orthorhombic Be2PN3 (space group #36) was studied in HSE, where its calculated E_gap equals 6.33 eV.
monoclinic V3Ta2C4 (space group #12) was studied in r²SCAN, where its shear modulus equals 166 GPa and its elastic modulus (E) equals 412 GPa.
Within r²SCAN, the orthorhombic OsCe3Si(011) surface (space group #69) is found to have a work function φ of 2.57 eV.
rhombohedral ordered Hg0.5Cd0.5Se0.5S0.5 (space group #160) was studied in G₀W₀@r2SCAN (with r2SCAN's spin-orbit coupling added), where its calculated G0W0+SOC direct band gap equals 0.53 eV and its calculated offset of the smallest direct gap above the band gap in G0W0 with SOC equals 0.00 eV.